DFT results

| Compound | Space group | Method | Result |
|---|---|---|---|
| orthorhombic iron tin boride (Fe₈Sn₂B₃) | Pmmn, orthorhombic | DFT-r2SCAN | mean Bader basin volume (Fe) 11.0 Å³; mean Bader basin volume (Sn) 19.7 Å³; mean Bader basin volume (B) 7.9 Å³ |
| CaAuSn2 | Cmcm | DFT-r2SCAN | mean Bader basin volume (Ca) 15.0 Å³; mean Bader basin volume (Au) 27.7 Å³; mean Bader basin volume (Sn) 28.2 Å³ |
| Sc4HfAl3 | P4/mmm | DFT-r2SCAN | mean Bader basin volume (Sc) 12.9 Å³; mean Bader basin volume (Hf) 30.7 Å³; mean Bader basin volume (Al) 26.6 Å³ |
| orthorhombic Ag₂AsSe₂S | Cmc2₁, orthorhombic | r²SCAN+rVV10 | mean Bader basin volume (Ag) 22.3 Å³; mean Bader basin volume (As) 19.4 Å³; mean Bader basin volume (Se) 28.4 Å³; mean Bader basin volume (S) 25.1 Å³ |
| orthorhombic yttrium copper sulfide (Y₇CuS₅) | Cmcm, orthorhombic | DFT-r2SCAN | mean Bader basin volume (Y) 17.4 Å³; mean Bader basin volume (Cu) 36.0 Å³; mean Bader basin volume (S) 26.9 Å³ |
| YMg2Al2 | I4/mmm | DFT-r2SCAN | mean Bader basin volume (Y) 19.0 Å³; mean Bader basin volume (Mg) 7.8 Å³; mean Bader basin volume (Al) 37.3 Å³ |
| orthorhombic Ba₃Pt₂Cu intermetallic | Pnma, orthorhombic | DFT-r2SCAN | mean Bader basin volume (Ba) 29.6 Å³; mean Bader basin volume (Pt) 36.7 Å³; mean Bader basin volume (Cu) 19.4 Å³ |
| URhGa | P-62m | DFT-r2SCAN | mean Bader basin volume (U) 20.4 Å³; mean Bader basin volume (Rh) 20.2 Å³; mean Bader basin volume (Ga) 15.6 Å³ |